With a hydrogen-like model (on r2SCAN's band mass), we obtain for interstitial Ag in CuGaOS (space group P21/c) (remark: a hydrogen-like estimate) a defect's donor level, below the conduction-band bottom of 0.03 eV and a defect's deepest level, from the nearer band edge of 0.03 eV. With r2SCAN, against HSE06's band edges, we obtain for Co(i) in orthorhombic AgPS (space group No. 62) a defect's donor level, below the conduction-band bottom of 0.81 eV and a defect's deepest level, from the nearer band edge of 0.08 eV. With r2SCAN, against HSE06's band edges, we obtain for Si(Se) in cubic Zn3BeSe4 (space group No. 215) a defect's donor level, below the conduction-band bottom of 2.43 eV. With r2SCAN, against HSE06's band edges, we obtain for H(i) in rhombohedral magnesium zirconate (space group No. 161) a defect's donor level, below the conduction-band bottom of 1.93 eV, a defect's acceptor level, above the valence-band top of 4.52 eV, a defect's deepest level, from the nearer band edge of 1.93 eV and a formation energy of interstitial H⁺ at the valence-band top, from H2 gas of -2.29 eV. With r2SCAN, against HSE06's band edges, we obtain for Si(Nb) in monoclinic calcium pyroniobate a defect's donor level, below the conduction-band bottom of 2.77 eV, a defect's acceptor level, above the valence-band top of 1.83 eV, a defect's deepest level, from the nearer band edge of 1.83 eV, a peak of the defect's emission of 1.15 eV and a defect's classical barrier to capture of 0.20 eV. Calculations on Co(i) in orthorhombic inverse perovskite Ca3SiO (space group No. 62) with r2SCAN, against HSE06's band edges yield a defect's donor level, below the conduction-band bottom of 0.25 eV and a defect's deepest level, from the nearer band edge of 0.25 eV. With r2SCAN+rVV10, against HSE06's band edges, we obtain for Cu(i) in tetragonal Al2BiP (space group No. 122) a defect's donor level, below the conduction-band bottom of 0.26 eV, a defect's acceptor level, above the valence-band top of 1.26 eV and a defect's deepest level, from the nearer band edge of 0.26 eV. With r2SCAN+rVV10, against HSE06's band edges, we obtain for interstitial S in W2NCl9 (space group P21/c) a defect's donor level, below the conduction-band bottom of 1.26 eV and a defect's deepest level, from the nearer band edge of 1.22 eV. Calculations on Bi(Te) in trigonal ordered Mg0.8Cd0.2Te (space group No. 156) with r2SCAN+rVV10, against HSE06's band edges yield a defect's donor level, below the conduction-band bottom of 2.09 eV, a defect's acceptor level, above the valence-band top of 1.08 eV and a defect's deepest level, from the nearer band edge of 1.08 eV. Calculations on C(i) in tetragonal Ga4GeSb2Se (space group No. 121) with r2SCAN, against HSE06's band edges yield a defect's donor level, below the conduction-band bottom of 0.38 eV and a defect's deepest level, from the nearer band edge of 0.28 eV. Calculations on Mg(i) in monoclinic BiSbTe3 (space group No. 10) with a hydrogen-like model (on r2SCAN+rVV10's band mass) (remark: a hydrogen-like estimate) yield a defect's donor level, below the conduction-band bottom of 0.00 eV and a defect's deepest level, from the nearer band edge of 0.00 eV. Calculations on Na(i) in zinc oxide with a hydrogen-like model (on r2SCAN's band mass) (remark: a hydrogen-like estimate) yield a defect's donor level, below the conduction-band bottom of 0.03 eV and a defect's deepest level, from the nearer band edge of 0.03 eV.